DFT-HSE06 predicts that In3Ga4AlN8 [Pm] has a calculated largest Eg near the Fermi energy of 1.942 eV and a calculated E_gap (HOMO-LUMO) of 1.942 eV. DFT-HSE06 predicts that Ba2MgF6 [P-3m1] has a calculated largest Eg near the Fermi energy of 9.574 eV and a calculated E_gap (HOMO-LUMO) of 9.574 eV.